Simulation summary

- (010)-oriented RbBeCl3 surface (Cmc21), 6.9 Å thick layer: r2SCAN meta-GGA VBM depth below vacuum 7.1 eV
- (100)-oriented YHOSe surface (P21/m), 5.1 Å thick layer: HISS VBM depth below vacuum 6.2 eV